First-principles data

Compound, Case, Functional, Remark, Result
"m-ZrO2(-111), clean surface", "ligand transfer O* + BBr3 → O-BBr2* + Br*, which hands Br to a top Zr atom (originally bonded to 6 O), periodic surface cell, 1.33 nm² in area", RPBE//r²SCAN+rVV10, not checked against measurements, adsorption energy before reaction (negative if bound) -1.46 eV
AlN(0001)-(2×2):H with N adatoms, "reaction CH3(g) + H* → CH4(g) (abstraction by a radical) at a surface N adatom, slab model with a 1.00 nm² lateral cell", r²SCAN+rVV10, not checked against measurements; an electron probably moves on adsorption; the surface has already gained unpaired spins, adsorption energy before reaction (negative if bound) -0.67 eV
amorphous Si3N4 with 4.3 NH2 and 4.3 NH per nm², "reaction NH2* + H2O2 → OOH* + NH3 (surface group's replacement), simulation box cross-sectional area: 1.16 nm2", rev-vdW-DF2//r²SCAN+rVV10, not checked against measurements; one patch of a glass that a learned potential made, "reactant adsorption energy (negative if bound) -1.00 eV; reaction energy ΔE at the best site sampled, with reactants and products at infinite separation -0.74 eV"
otherwise H-covered 3C-SiC(001)-2×1, "reaction BH3(g) → BH2* + H* (dissociative adsorption) at the two atoms of one dimer (bare Si and bare Si), 1.52 nm² cell", RPBE//r²SCAN+rVV10, not checked against measurements, adsorption energy before reaction (negative if bound) -1.35 eV; reaction energy from separated reactants to product -2.79 eV
Ge(111) with a monolayer of H (one on each outermost Ge atom), "etch step (*Ge)SiH3 + HF(g) → *GeH + SiH3F(g) (HF breaking the last Si-Ge back bond), simulation box with 1.25 nm² in-plane area", rev-vdW-DF2//r²SCAN+rVV10, not checked against measurements, reactant adsorption energy (negative if bound) -0.17 eV; reaction energy from separated reactants to separated products -0.73 eV; adsorbed product complex energy with respect to the isolated reactants -0.84 eV; desorption energy E_des of the volatile product 0.11 eV
otherwise clean InP(111)A with the 2×2 reconstruction, "reaction AsH3(g) + CH3* → AsH2* + CH4(g) (exchange with a surface group; the molecule's H atom bonds to the surface group's C atom, and the rest of the molecule stays on the surface) at a surface In atom, with an H-terminated P neighbour, 1.80 nm² supercell", r²SCAN+rVV10, not checked against measurements, "adsorption energy before reaction (negative if bound) -0.47 eV; reaction energy from separated reactants to separated products -1.16 eV; product-complex energy relative to the separated reactants (products adsorbed, not yet desorbed) -1.34 eV; desorption energy E_des (gaseous product) 0.17 eV"
LaCl3(10-10), "ligand transfer Cl* + Al(CH3)3 → CH3* + AlCl(CH3)2, which hands CH3 to a top La atom (originally bonded to 8 Cl), 1.96 nm² cell", HSE06-D3(BJ)//r²SCAN+rVV10, not checked against measurements, "adsorption energy before reaction (negative if bound) -1.03 eV; reaction energy from the separated reactants to the separated products 1.05 eV; final-state energy before desorption, relative to the separated reactants 0.30 eV; desorption energy of the product molecule 0.75 eV"
hydroxylated wurtzite ZnO(0001) (5.6 bridging OH nm⁻²), "reaction O-H* + Zn(iPr)2 → O-Zn(iPr)* + C3H8 (first ligand exchange), slab model with a 1.08 nm² lateral cell", rev-vdW-DF2//r²SCAN+rVV10, not checked against measurements; the polar slab has an unscreened field, "adsorption energy before reaction (negative if bound) -0.93 eV; reaction energy from separated reactants to separated products -1.49 eV; product-complex energy relative to the separated reactants (products adsorbed, not yet desorbed) -1.83 eV; desorption energy E_des (gaseous product) 0.34 eV"
α-cristobalite SiO2(101) with single silanols (one OH per surface Si) at 4.9 per nm², "reaction O-Cu(hfac)* + H2O → O-Cu(OH)* + Hhfac (co-reactant's ligand exchange; following O-H* + Cu(hfac)2 → O-Cu(hfac)* + Hhfac; the grafted Cu is bonded to one O of the surface), slab model with a 1.63 nm² lateral cell", RPBE//r²SCAN+rVV10, not checked against measurements, "adsorption energy before reaction (negative if bound) -0.43 eV; reaction energy from separated reactants to separated products 0.44 eV; product-complex energy relative to the separated reactants (products adsorbed, not yet desorbed) 0.84 eV; desorption energy E_des (gaseous product) -0.40 eV"
Si0.5Ge0.5(100)(2×1) with two H per dimer (one on each atom), "etch step Cl2(g) → Cl (on a further Si) + Cl (on the site's neighbour Si), with the surface's Si-Si parted, and Si-H formed (the first reaction of Cl2 near the Si-Si back bond of (*GeH)(*Si)2SiH), near the site: one Si that starts bonded to Si at 2.35, Ge at 2.38, Ge at 2.40 and Ge at 2.41 Å, 1.22 nm² cell", HSE06-D3(BJ)//r²SCAN+rVV10, not checked against measurements; one random arrangement of the alloy, reactant adsorption energy (negative if bound) -0.30 eV; product energy relative to the separated reactants -1.74 eV
"H-terminated diamond(111), one H per top-layer C atom", "etch step (*C)3CH + HF(g) → (*C)3CF + H2(g) (HF replacing H), simulation box with 0.88 nm² in-plane area", r²SCAN+rVV10, not checked against measurements, reactant adsorption energy (negative if bound) -0.13 eV; reaction energy from separated reactants to separated products 0.61 eV; adsorbed product complex energy with respect to the isolated reactants 0.57 eV; desorption energy E_des of the volatile product 0.05 eV
"clean TiN(111), Ti-terminated", "etch step CH3F(g) → CH3 (on 3 Ti) + F (on 3 Ti) (CH3F breaking its C-F bond), periodic surface cell, 0.93 nm² in area", rev-vdW-DF2//r²SCAN+rVV10, not checked against measurements; its electronic state is in doubt; r2SCAN+rVV10's magnetism here may be an artefact, adsorption energy before reaction (negative if bound) -0.42 eV; reaction energy relative to the separated reactants -4.50 eV
"hydroxylated monoclinic HfO2(001), with 7.6 bridging OH per nm²", "reaction O-TaCl4* + H2O → O-TaCl3(OH)* + HCl (co-reactant's ligand exchange; following O-H* + TaCl5 → O-TaCl4* + HCl; the grafted Ta is bonded to two O of the surface), 1.06 nm² cell", r²SCAN+rVV10, not checked against measurements, "reactant adsorption energy (negative if bound) -1.26 eV; reaction energy ΔE at the best site sampled, with reactants and products at infinite separation -0.29 eV"
clean Ag(111), "reaction NH3 → NH2* + H* (dissociative adsorption), slab model with a 1.15 nm² lateral cell", RPBE//r²SCAN+rVV10, not checked against measurements, "adsorption energy before reaction (negative if bound) -0.08 eV; reaction energy from separated reactants to product 1.62 eV; reaction energy relative to the separated reactants, product at the best site found 1.47 eV"
RuO2(110) surface without adsorbates, "reaction N2H4 → NHNH2* + H* (dissociative adsorption), slab model with a 1.18 nm² lateral cell", rev-vdW-DF2//r²SCAN+rVV10, not checked against measurements; its electronic state is in doubt; r2SCAN+rVV10's magnetism here may be an artefact, adsorption energy before reaction (negative if bound) -2.45 eV; reaction energy from separated reactants to product -2.29 eV
F-terminated α-Al2O3(0001) (10.2 F/nm²), "ligand transfer F* + AlCl(CH3)2 → Cl* + AlF(CH3)2, which hands Cl to a top Al atom (originally bonded to 2 O and 2 F; already with 1 Cl in place of as many F), periodic surface cell, 1.37 nm² in area", RPBE//r²SCAN+rVV10, not checked against measurements; the starting surface has a lower form, adsorption energy before reaction (negative if bound) -0.72 eV; reaction energy from the separated reactants to the separated products 1.23 eV
clean AlAs(001)-c(4×4)β, "reaction Si2H6(g) → SiH3* + SiH3* (dissociative adsorption) at the two atoms of one dimer (bare As and bare As), the dimer is the middle one of its block, 1.28 nm² cell", HSE06-D3(BJ)//r²SCAN+rVV10, not checked against measurements, reactant adsorption energy (negative if bound) -0.57 eV
"Si(110), with one H on each top Si atom", "etch step F2(g) → F (on a further Si and its neighbour Si) + F (on the site's own Si), with the surface's Si-Si parted (the first reaction of F2 near the Si-Si chain bond of (*Si)(*SiH)SiF2; once the site has reacted with 1 HF), 1.25 nm² cell", HSE06-D3(BJ)//r²SCAN+rVV10, not checked against measurements; its electronic state is in doubt, reactant adsorption energy (negative if bound) -0.05 eV
"NH2/OH/NH-terminated a-Si2N2O (1.7, 3.4 and 3.4 groups/nm², respectively)", "etch step (*NH)(*O)Si(OH)2 + H2O(g) → (*NH)Si(OH)3 + *OH (H2O breaking the Si-O back bond; once the site has reacted with 1 H2O), Si site, reactant r(Si-O) = 1.62, 1.63, 1.66 Å and r(Si-N) = 1.71 Å, rupture of the 1.66 Å bond, A_cell = 1.18 nm²", rev-vdW-DF2//r²SCAN+rVV10, "not checked against measurements; one patch of a glass that a learned potential made; one site of one small amorphous model; the surface is metastable, as it has a lower form", reactant adsorption energy (negative if bound) -0.73 eV; reaction energy at the most favourable site found (product relative to separated reactants) -0.22 eV
LiF(100) slab, "ligand transfer F* + SiBr4 → Br* + SiFBr3, which hands Br to a top Li atom (originally bonded to 5 F), periodic surface cell, 1.18 nm² in area", HSE06-D3(BJ)//r²SCAN+rVV10, not checked against measurements, "adsorption energy before reaction (negative if bound) -0.79 eV; reaction energy from the separated reactants to the separated products -0.34 eV; final-state energy before desorption, relative to the separated reactants -1.11 eV; desorption energy of the product molecule 0.77 eV"
otherwise uncovered (110) surface of GaAs, "reaction H2(g) + Cl* → H* + HCl(g) (exchange with a surface group; the molecule's H atom bonds to the surface group's Cl atom, and the rest of the molecule stays on the surface) at a surface Ga atom, with an H-terminated As neighbour, 1.35 nm² supercell", rev-vdW-DF2//r²SCAN+rVV10, not checked against measurements, adsorption energy before reaction (negative if bound) -0.08 eV; reaction energy from separated reactants to separated products 1.11 eV
amorphous Ta2O5 with 4.7 OH per nm², "reaction O-Zr(C5H5)(NMe2)2* + H2O → O-Zr(C5H5)(NMe2)(OH)* + HNMe2 (co-reactant's ligand exchange; following O-H* + ZrCp(NMe2)3 → O-Zr(C5H5)(NMe2)2* + HNMe2; the grafted Zr is bonded to one O of the surface; one surface proton has also moved), 1.27 nm² cell", RPBE//r²SCAN+rVV10, not checked against measurements; one patch of a glass that a learned potential made; the starting surface has a lower form, "adsorption energy before reaction (negative if bound) 0.00 eV; overall reaction energy at the best site found, separated reactants to separated products -0.81 eV"
MgF2(110) slab, "ligand transfer F* + TiCl4 → Cl* + TiFCl3, which hands Cl to a top Mg atom (originally bonded to 5 F), periodic surface cell, 1.58 nm² in area", ωB97M-V//r²SCAN+rVV10, not checked against measurements, adsorption energy before reaction (negative if bound) -1.46 eV
"GaN(0001), with OH on three in four of the top Ga atoms and H2O on the rest", "reaction O-H* + TiCl4 → O-TiCl3* + HCl (first ligand exchange), slab model with a 1.05 nm² lateral cell", RPBE//r²SCAN+rVV10, not checked against measurements; other bonds change too; the polar slab has an unscreened field, "adsorption energy before reaction (negative if bound) 0.12 eV; reaction energy from separated reactants to separated products 0.22 eV; product-complex energy relative to the separated reactants (products adsorbed, not yet desorbed) 0.08 eV; desorption energy E_des (gaseous product) 0.14 eV"
unmodified anatase TiO2(001), "etch step CH2F2(g) → CH2 (on 2 O) + 2 F (each on 1 Ti), with the surface's Ti-O and Ti-O parted (CH2F2 breaking its C-F bond), periodic surface cell, 1.28 nm² in area", rev-vdW-DF2//r²SCAN+rVV10, "not checked against measurements; the surface is metastable, as it has a lower form", adsorption energy before reaction (negative if bound) -0.49 eV; reaction energy relative to the separated reactants -4.05 eV
bare In0.5Ga0.5As(110), "etch step *GaBr2 + Br2(g) → *GaBr2-Br + Br (on 1 As), where Br is shared with In (Br2 splitting its Br-Br bond; once the site has reacted with 2 Br2), 1.46 nm² cell", HSE06-D3(BJ)//r²SCAN+rVV10, not checked against measurements; the alloy is an ordered stand-in; the reference surface relaxed to a lower form, adsorption energy before reaction (negative if bound) -0.39 eV; reaction energy relative to the separated reactants -2.49 eV
hydroxylated hexagonal La2O3(0001) at a coverage of 10.0 OH per nm², "reaction O-Zr(C5H5)(NMe2)2* + H2O → O-Zr(C5H5)(NMe2)(OH)* + HNMe2 (co-reactant's ligand exchange; following O-H* + ZrCp(NMe2)3 → O-Zr(C5H5)(NMe2)2* + HNMe2; the grafted Zr is bonded to one O and one OH of the surface), slab model with a 1.20 nm² lateral cell", HSE06-D3(BJ)//r²SCAN+rVV10, not checked against measurements, "adsorption energy before reaction (negative if bound) -0.86 eV; reaction energy from separated reactants to separated products -0.84 eV; product-complex energy relative to the separated reactants (products adsorbed, not yet desorbed) -0.95 eV; desorption energy E_des (gaseous product) 0.11 eV"
HfF4(100) slab, "ligand transfer F* + Al(CH3)3 → CH3* + AlF(CH3)2, which hands CH3 to a top Hf atom (originally bonded to 6 F; already with 2 CH3 in place of as many F), periodic surface cell, 1.52 nm² in area", r²SCAN+rVV10, not checked against measurements, "adsorption energy before reaction (negative if bound) -1.41 eV; ΔE (separated reactants → separated products, most stable surface structure found) 0.96 eV"
InN(0001)-(2×2):H with N adatoms, "reaction SiH4(g) + H* → SiH3* + H2(g) (exchange with a surface group; the molecule's Si atom gives one of its own H atoms to the leaving group, and takes the surface's) at a surface N adatom, slab model with a 1.30 nm² lateral cell", rev-vdW-DF2//r²SCAN+rVV10, not checked against measurements, "adsorption energy before reaction (negative if bound) -0.24 eV; reaction energy from separated reactants to separated products -0.26 eV; product-complex energy relative to the separated reactants (products adsorbed, not yet desorbed) -0.32 eV; desorption energy E_des (gaseous product) 0.06 eV"
BaF2(111), "ligand transfer F* + Hacac → acac* + HF, which hands acac to a top Ba atom (originally bonded to 7 F), 1.48 nm² cell", RPBE//r²SCAN+rVV10, not checked against measurements, "adsorption energy before reaction (negative if bound) 0.07 eV; reaction energy from the separated reactants to the separated products 1.03 eV; final-state energy before desorption, relative to the separated reactants 0.56 eV; desorption energy of the product molecule 0.48 eV"